First-principles data

Mg-Zn-Ga compound Mg2ZnGa in Amm2, no. 38 by r²SCAN => hyperbolic bandwidth 0.32 eV, average interband ε₂ between 800 and 2500 nm 19
Rb3Nd2HoTe6 in C2/m by r2SCAN+rVV10 => b-axis hole mass mh,b 0.39 m_e, hole eff. mass (a direction) 0.39 m_e, hole effective mass mh* normal to the (001) plane 2.4 m_e
Al3Na4Ge3O12I in P-43n, no. 218 by r²SCAN => density-of-states mass of conduction electrons 0.45 m_e, effective conduction band density of states (300 K) 7.5e+18 per cm³, spacing of the two lowest CBs 1.61 eV, valence-band density-of-states effective mass 41 m_e, valence-band effective DOS at 300 K 6.6e+21 per cm³, energy separation between the two highest valence bands 0.00 eV
CoRh6Pt in C2/m by r²SCAN => stiffness matrix element C44 172 GPa, stiffness matrix element C55 119 GPa, stiffness matrix element C66 165 GPa, stiffness matrix element C15 -38.1 GPa, stiffness matrix element C25 -8.7 GPa, stiffness matrix element C35 35.0 GPa
ytterbium plutonium oxide YbPuO4 in R-3m, no. 166 by r²SCAN => closest Pu–O contact distance 2.11 angstrom, closest Yb–O contact distance 2.29 angstrom
TmSCl in Pmmn, no. 59 by r2SCAN+rVV10 => atomic volume 25.4 Å³/atom
V12AlAs3 in Pmmm by r²SCAN => V 3d contribution to N(EF) in states per eV per V atom 1.31, Al 3p contribution to N(EF) in states per eV per Al atom 0.32, As 4s contribution to N(EF) in states per eV per As atom 0.009, As 4p contribution to N(EF) in states per eV per As atom 0.070
SrCa3Cu in Pm-3m by r²SCAN => bare Drude plasma energy 3.17 eV, lowest bulk plasmon energy 4.21 eV, above-plasmon transparency window width 0.00 eV, plasmonic quality factor −ε1/ε2 at 633 nm 1.2, solar absorptance of an opaque sample 34 %, T_vis of a 10 nm film 55 %